With AM05, we obtain for TaNbC2 [P-6] a DOS near EF (about ±0.4 eV) of 0.543 states/eV per atom.
With DFT-LDA, we obtain for ZnTe5 [Pmna] (fixed CdTe5 cell) (remark: doubtful) a DOS near EF (about ±0.4 eV) of 0.551 states/eV per atom.